{"formula": "α-cristobalite SiO2(101) slab bearing 4.9 single silanols (≡Si-OH) per square nanometer of surface", "case": "band of the O-H stretch of hydrogen-bonded OH bonded to Si (the higher in wavenumber of 2 such; one mode per cell) at the reacting site after the step O-HfCl3* + HCOOH → O-HfCl2(O2CH)* + HCl (earlier: HfCl4 binds at O-H and loses Cl as HCl), cell covering 1.6 square nanometres", "xc": "GGA-PBEsol", "remark": "not checked against measurements; another conformer than in r2SCAN+rVV10; the product may have lower forms; rough, from few k-points", "IR intensity per cell summed over both in-plane directions [km/mol]": 450}